DFT results

harmonic transition-state theory on r²SCAN+rVV10//rev-vdW-DF2 predicts that CCHCHC(O)CHC* → CCHC(O)CHCC* + H* on Mo(110) (remark: the same calculation in rev-vdW-DF2 missed its lab check on barriers) has a 200 °C forward rate constant, log10(k/s⁻¹) of 5.3, a 300 °C forward rate constant, log10(k/s⁻¹) of 6.7, a 400 °C forward rate constant, log10(k/s⁻¹) of 7.7 and a log10 of the reverse rate constant in s⁻¹ at 300 °C, per site at unit coverages of 4.1.
harmonic transition-state theory on rev-vdW-DF2 predicts that cyclo[C(C)CCHCHCHCH]* + O* → cyclo[C(C)CCCHCHCH]* + OH* on Ru(10-15) (remark: this method missed its lab check on barriers) has a common logarithm of the rate constant of the forward reaction in s⁻¹ per site, at 200 °C and unit coverages of -4.3, a common logarithm of the rate constant of the forward reaction in s⁻¹ per site, at 300 °C and unit coverages of -1.2, a common logarithm of the rate constant of the forward reaction in s⁻¹ per site, at 400 °C and unit coverages of 0.9 and a log10 of the reverse rate constant in s⁻¹ at 300 °C, per site at unit coverages of 4.7.